{"formula": "LaAlTe2", "sg": "Pm, #6", "case": "electrons", "xc": "r²SCAN with spin–orbit coupling", "remark": "The undoped crystal's own electrons and holes change the coefficient by 10 μV/K or more up to 10¹⁸ per cm³ at 600 K and up to 10¹⁹ at 900 K, and the second set's often at heavier doping and lower temperature too. Those values, of which some even have their sign reversed, hang on the gap, and on giving electrons and holes the same relaxation time. r2SCAN usually makes a gap too narrow. HSE06 gives these bands a gap of 0.56 eV", "Seebeck coefficient at 900 K (doping 1e+18 per cm³) [μV/K]": 28, "Seebeck coefficient at 900 K (doping 1e+19 per cm³) [μV/K]": -327, "Seebeck coefficient at 900 K (doping 1e+20 per cm³) [μV/K]": -273, "Seebeck coefficient at 900 K (doping 1e+21 per cm³) [μV/K]": -126}